Calculated properties

At the r2SCAN with HSE06 band edges level, vanadium incorporated on the Mg sublattice in chalcopyrite magnesium silicon phosphide [I-42d] shows an ε(0/+) − E<sub>v</sub> of 1.10 eV and an E<sub>c</sub> − ε(0/+) of 0.90 eV. At the r2SCAN with HSE06 band edges level, Sb incorporated on the Sn sublattice in orthorhombic TiSn<sub>3</sub>O<sub>8</sub> [Immm] (Wyckoff site 2b, x = 0, y = 0.5, z = 0.5) (remark: further charges may be stable) shows a number of unpaired electrons (q = +1) of 0.00 and a number of unpaired electrons (q = 0) of 1. At the r2SCAN+rVV10 level, cristobalite-like germanium diselenide (110) [I-42d] (terminated by half a plane of GeSe<sub>2</sub> over GeSe<sub>2</sub>, from the bulk band edges) shows an electron affinity of 4.31 eV. At the r2SCAN level, a dilute Si solute in rhombohedral Eu<sub>2</sub>Mn<sub>5</sub>Al<sub>12</sub> [R-3m] (remark: it replaces Mn) shows a solution energy E<sub>sol</sub> at solute saturation of 0.44 eV, a ΔV of -2.7 Å³ per solute atom and an impurity magnetic moment of -0.1 Bohr magnetons. At the r2SCAN+rVV10 level, the (210) surface of Ba2Sr2Bi2O [I4/mmm] (ending in Ba2Sr2Bi2O over Ba2Sr2Bi2O) shows a change in distance of the outermost Sr atoms from the slab midplane on relaxation of -0.18 Å, a change in distance of the outermost O atoms from the slab midplane on relaxation of -0.30 Å, a change in distance of the outermost Bi atoms from the slab midplane on relaxation of -0.14 Å and a change in distance of the outermost Ba atoms from the slab midplane on relaxation of 0.04 Å. At the r2SCAN level, the (0001) surface of YAl2Si2 [P-3m1] (ending in Al over Si) shows a direction-averaged surface stress (tensile positive) of 1.6 N/m. At the HSE06 level, monoclinic Ba<sub>6</sub>Si<sub>2</sub>O (001) [P2<sub>1</sub>/c] (terminated by O over 2 Ba, from the bulk band edges) shows an electron affinity of 1.75 eV. According to r2SCAN+U, the (110) surface of MgV2O4 [I41/a] (ending in half a plane of Mg over V2O4, pattern: 2 of 2 that end so) has a surface energy γ of 1.52 J m⁻². According to r2SCAN+rVV10, triclinic C<sub>20</sub>H<sub>28</sub>N<sub>4</sub>NiO<sub>14</sub> (001) [P-1] (terminated by H over H (out of CHO), HN (out of H<sub>2</sub>N), H (out of H<sub>2</sub>N), C, CO (out of CHO), H, H and C) has a site-projected magnetic moment of the outermost Ni atoms of 1.68 Bohr magnetons. At the r2SCAN level, trigonal SrBi<sub>2</sub>O<sub>6</sub> (10-10) [P-31m] (terminated by half a plane of SrO<sub>2</sub> over Bi) shows an occupied surface-state level above the bulk VBM of 0.47 eV and a direction-averaged surface stress (tensile positive) of 0.1 N/m. According to r2SCAN+rVV10 with HSE06 band edges, Sn incorporated on the Te sublattice in beta-tellurium dioxide (growth conditions giving the lowest defect formation energy) (remark: further charges may be stable) has a formation energy E<sub>f</sub> of the defect with charge 0 for a Fermi level at the top of the valence band of 2.01 eV, a formation energy E<sub>f</sub> of the defect with charge -1 for a Fermi level at the top of the valence band of 4.32 eV and a formation energy E<sub>f</sub> of the defect with charge -2 for a Fermi level at the top of the valence band of 6.62 eV. According to r2SCAN, tetragonal SrCa<sub>19</sub> (115) [P4/mmm] (terminated by SrCa<sub>19</sub> over SrCa<sub>19</sub>) has a surface energy γ of 0.50 J m⁻².